First-principles data

1. PbTcO3 [I4/mcm, no. 140]: DFT (r2SCAN) calculated energy band gap 1.24 eV